DFT results

Within PBE+rVV10L, the (11-20) surface of wurtzite AlP (P63mc) (7.8 Å film) is found to have a valence band maximum below the vacuum level of 5.9 eV.
The (100) surface of SiGe (Pmma) (9.8 Å film, hydrogen-capped) was studied in PBEsol, where its calculated band gap E_g equals 1.0 eV. Experiment gives Si0.5Ge0.5 (alloy, amorphous) an optical gap of 1.45 eV (film, hydrogenated a-Si,Ge:H, about 50 at.% Ge, glow discharge, Tauc plot).
A free-standing 2D crystal of AlBN2 was studied in r2SCAN, where its electron affinity (EA) equals 1.6 eV.
The (100) surface of Sr2TiSnO6 (P4/mbm) (8.5 Å film) was studied in PBE, where its calculated smallest direct gap equals 2.176 eV.
Within Tersoff (force field), ordered Si0.75Ge0.25 (No. 156) is found to have an atomic volume of 21 Å3/atom.
Within PBE+D3(BJ), the (100) CGeSi2 surface (No. 31) (8.5 Å slab) is found to have an electron affinity (EA) of 4.4 eV.
Within MACE-MPA-0 (machine-learned potential), AlC2V (No. 186) is found to have a wavenumber of the lowest-lying optical phonon at the Brillouin zone centre (negative if imaginary) of 123.8 1/cm.
Within PET-OMAD-S+D3(BJ) (machine-learned potential), the (010) Cd3HgTe5Zn surface (No. 8) (4.5 Å slab) is found to have an E_surf of 0.4 J/m².
Within PBE, Ge replacing Si (GeSi) in FeB-type SiTi (substituted fraction x = 1/16) (remark: doubtful: it includes the strain energy of another functional's geometry) is found to have a substitution energy of 0.5 eV.
galena (PbS) (No. 225) was studied in LDA, where its calculated smallest direct gap equals 0.175 eV. As measured, PbS (Fm-3m) has a smallest direct gap of 0.41 eV (rocksalt, 300 K, direct).
Within PBE, the (11-20) CNTi2 surface (No. 166) (9.1 Å slab) is found to have an E_surf of 3.1 J/m².
Within PBE, the (100) surface of In5P2As2Sb (I-4m2) (6.4 Å film) is found to have an electron affinity (EA) of 4.4 eV.
Within PBEsol, Ga replacing Si (GaSi) in beta-NaFeO2-type MgN2Si (substituted fraction x = 1/8) is found to have a unit cell dimension a of 5.341 Å, a b-axis lattice constant of 6.485 Å, a c-axis length of 5.019 Å, an average distance from the dopant site to its 4 nearest neighbors of 1.915 Å and a volume change per atom of 1.970 %.
the (11-20) GePt2SiTi2 surface (No. 160) (4.2 Å slab) was studied in PBEsol, where its E_surf equals 2.1 J/m².
Within PBEsol, a neutral vacant Ru site (VRu) in Al2NiRu (No. 225) (32-atom simulation cell, with respect to the elemental phases) is found to have a formation energy E_f of 0.8 eV.
the (110) PtSiTi surface (No. 216) (4.2 Å slab) was studied in PET-MAD-S 1.6 (machine-learned potential), where its E_surf equals 2.2 J/m².